r2SCAN+rVV10 run on GeO (No. 44) finished: ΔHf = -1.16 eV/atom [experiment: GeO (phase not stated): formation enthalpy = -248.9 kJ/mol (anhydrous black form)]
r2SCAN+rVV10 run on CsBeP (No. 129) finished: reflectivity (450 nm) = 19 %, reflectivity (550 nm) = 19 %, reflectivity (633 nm) = 15 %, reflectivity (650 nm) = 15 %
r²SCAN run on La3Sc (I4/mmm) finished: optical absorption per unit volume of a small spherical particle in water between 400 and 700 nm = 14 μm²/μm³, optical absorption per unit volume of a small spherical particle in water between 700 and 1350 nm = 3.4 μm²/μm³
r2SCAN+rVV10 run on BaGdCl5 (C2/c) finished: VB effective density of states at 300 K = 2.6e+19 per cm³, separation of the two highest valence bands in the VBM spin channel = 0.33 eV, splitting between the highest spin-up and highest spin-down valence states = 0.06 eV